DFT results

According to rev-vdW-DF2//r²SCAN+rVV10, the reaction Hf-O-H* + ZrCl4 → Hf-O-ZrCl3* + HCl (next cycle's ligand exchange; following O-H* + HfCl4 → O-HfCl3* + HCl and then O-HfCl3* + H2O → O-HfCl2(OH)* + HCl and then O-HfCl2(OH)* + H2O → O-HfCl(OH)2* + HCl and then O-HfCl(OH)2* + H2O → O-Hf(OH)3* + HCl; the grafted Hf is bonded to one O and one OH of the surface) on α-cristobalite SiO₂(101) surface with a single-silanol density of 4.9 nm⁻² (periodic surface cell, 1.63 nm²) (remark: r2SCAN+rVV10 missed its lab check on barriers; a lower path may exist) has an E_a (relative to the adsorbed state) of 1.05 eV and an effective energy barrier including the desorption step (largest climb from any state to any later state) of 1.25 eV.